antipolar orthorhombic (Pbca) Hf0.5Zr0.5O2 with Sr on 3.12% of the cation sites and compensating vacancies on 1.56% of the O sites, clamped to the polar phase's (001) plane at -3% biaxial strain, in its own lowest orientation, one quasi-random Zr16Hf15SrO63 cell
functional: r²SCAN+rVV10
remark: not checked against measurements
smallest of the three pseudocubic lattice parameters: 4.895 Å
pseudocubic lattice parameter b_pc, with a_pc ≤ b_pc ≤ c_pc: 5.104 Å
longest pseudocubic lattice constant: 5.302 Å

gaseous B(CH2Ph)Cl2, name: (benzyl)dichloroborane
functional: binary-encounter-Bethe (BEB) theory on G0W0 levels//ωB97X-D3(BJ)
remark: this method missed its lab check
maximum total EI cross section: 25.1 Å²

gaseous ZnEt(OEt), name: ethoxo(ethyl)zinc
functional: binary-encounter-Bethe (BEB) theory on Hartree-Fock orbitals with an ωB97M-V threshold
remark: not checked against measurements
total electron-impact ionization cross section at 10 eV: 0.0888 Å²

Si2N2O [Cmc21], sinoite structure, axes c < b < a, in tension along [100], other stresses relaxed
functional: DFT (r2SCAN)
dilatation at 15% applied strain in tension: 6.8 %
dilatation at 17.5% applied strain in tension: 7.8 %
dilatation at 20% applied strain in tension: 8.7 %
dilatation at 22.5% applied strain in tension: 9.8 %
dilatation at 25% applied strain in tension: 10.7 %
dilatation at 27.5% applied strain in tension: 11.9 %